Simulation summary

crystal & space group & functional & remark & formation energy from the elements [eV/atom] \\
\hline
Ba₆Sr₂Pd & Fm3̄m & optB88-vdW & doubtful: it includes the strain energy of another functional's geometry & -0.17 \\